Computed values

In3Sr [P63/mmc], (0001) surface, 5.0 Å film by PBE+D3(BJ) => work function Φ 3.39 eV
CSi3 [P3m1], (11-20) surface, 11.8 Å film by DFT-r2SCAN (remark: doubtful: it includes the strain energy of another functional's geometry) => specific surface energy 0.57 J/m²
Ag$_2$CuSn [P2$_1$/m, No. 11], (010)-oriented surface, thickness t = 6.8 Å by DFT (LDA) => work function Φ 4.84 eV
CHf$_4$N$_2$ [Cmme, No. 67], neutral Hf-site vacancy (next to 4 N), relative to the pure elements, supercell of 28 atoms by DFT-r2SCAN (remark: doubtful: it includes the strain energy of another functional's geometry) => defect formation enthalpy ΔH$_f$ 2.31 eV
NbTaC2 [P4/mmm], (110) surface, 11.2 Å film by DFT (LDA) => work function Φ 4.00 eV
TaMoS3Se [P3m1], As substituting for S (site 2 of 3), 16.7% As by PBE+D3(BJ) (remark: doubtful) => D(E) averaged from about 0.4 eV below to about 0.4 eV above E$_F$ 0.544 states/eV per atom
Ti8AlVC3N3 [P3m1] by DFT-PBEsol (remark: doubtful: it includes the strain energy of another functional's geometry) => energy of mixing ΔE$_{mix}$ (reference states: Ti$_8$Al$_2$C$_3$N$_3$ and Ti$_8$V$_2$C$_3$N$_3$, both in space group P3m1) 0.207 meV/atom
ordered CdSe$_{0.5}$Te$_{0.5}$ [R3m, No. 160], N substituting for Se, 25% N-doped by DFT-PBEsol => cell parameter a 4.271 Å, cell length c 21.85 Å, mean distance between the dopant and its 4 nearest neighbours 2.173 Å, change in average atomic volume -7.846 %